Calculated properties

r²SCAN+rVV10 gives a ThIr5(10-10) [P6/mmm]/SrMg2As2(0001) [P-3m1] stack, lattice match 2 (remark: this method failed a lab check: work of separation) a work of separation W_sep of 1.76 J m⁻².